First-principles data

hybrid DFT (HSE06) predicts that Nb substituting for Pd in Pd2In3 [P-3m1] (5.56% Nb) has a N(E) within ~0.4 eV of EF of 0.281 states/eV per atom. HISS gives a vanadium atom occupying a Ta lattice site (12-fold site) in tantalum boride Ta3B4 [Immm] (1 out of 15) a N(E) within ~0.4 eV of EF of 0.226 states/eV per atom. N12-SX predicts that a (100) slab of intermetallic CaCu9Cd2 (slab thickness of about 8 Å) has a calculated energy gap of 0.0 eV. r²SCAN+rVV10 predicts that As2Sn2Te5 [P-3m1] has an a of 4.226 Å and a cell parameter along the c axis of 17.28 Å. DFT-PBEsol predicts that the (10-10) surface plane of intermetallic GdAuSn [P63mc] (12.1 Å thin film) has a surface energy of 1.4 J/m2. DFT (r2SCAN) gives Na4In4AsP3 [P1] a K0 of 34 GPa. DFT-PBEsol predicts that the (001) surface plane of intermetallic Rh3Ni2CuAl6 [C2/m] (12.4 Å thin film) has a N(E) within ~0.2 eV of EF of 0.473 states/eV per atom. DFT-PBEsol gives the (010) surface plane of Ag2SiTe3 [Cc] (6.6 Å thin film) an E_vac − E_VBM of 5.1 eV. DFT (r2SCAN) predicts that BaPbCu4O4 [I-4m2] (remark: doubtful: the cell and its end members may not have kept one structure) has a mixing energy relative to BaCu2O2 and PbCu2O2 in the I41/amd structure of -5.328 meV/atom. DFT-PBEsol gives a La atom occupying a Ba lattice site in intermetallic BaCa2Mg [C2/m] (1 out of 8) a substitution energy of 0.1 eV. PET-OMat-S (machine-learned potential) gives a neutral vacancy on the Sr sublattice in strontium zirconium tin oxide Sr2ZrSnO6 [C2/m] (30-atom supercell, referenced to the pure elements) an E_f of 8.6 eV. DFT-PBEsol predicts that the (100) surface plane of intermetallic Fe4Pd4Ni5 [I4/m] (4.7 Å thin film) has a vacuum work function of 4.6 eV. r²SCAN+D3(BJ) gives the rubidium lithium zinc oxide RbLiZnO2 [C2/m] a calculated energy gap of 2.9 eV. HSE12 gives the (11-20) surface plane of AsS2Y3 [P-3m1] (9.8 Å thin film) a calculated energy gap of 0.0 eV. PET-OMAD-S (machine-learned potential) predicts that intermetallic MoIr2Al [P4/mmm] has a K0 of 269 GPa. DFT (r2SCAN) gives the chromium hafnium tungsten carbide Cr2Hf2WC5 [R-3m] a N(E) within ~0.4 eV of EF of 0.304 states/eV per atom, a spin polarization P close to the Fermi level of 36.93 % and a largest atomic spin magnetic moment of 2.264 μB.